We ran r²SCAN on r²SCAN+rVV10 geometries on a surface Ir atom (bonded to H and 9 Ir; level with the adsorbate-free surface's top heavy atom; one of 4 alike) beside reacted AsH3 (split into As (on Ir) and 3 × H (on Ir)) on clean Ir(111) (adsorbed at a surface density of 0.98 × 10¹⁴ per cm²) (remark: other products may be lower) and found that its net Bader charge of the iridium atom in the ground state is -0.03 e and its Ir Bader charge (core-hole state, incl. hole charge) is -0.19 e.